Computed values

WC gives the (10-10) surface of wurtzite GaP (P63mc) (13.4 Å film) an EA of 3.96 eV. Experiment gives GaP (cubic, F-43m) an electron affinity of 3.8 eV.
DFT-PBEsol gives TaSiC2 (11-20) (R3m, #160) (d_slab = 8.0 Å) a specific surface energy of 2.09 J/m^2.
PET-MAD-S 1.6 (machine-learned potential) gives Pb substituting for In in InGaAsSb (R3m) (1 in 7) a substitutional energy of 0.89 eV.
HSE03 predicts that ordered Sc0.75In0.25N (I4/mmm, #139) has a calculated smallest valence-to-conduction band gap at the same k-point of 1.587 eV.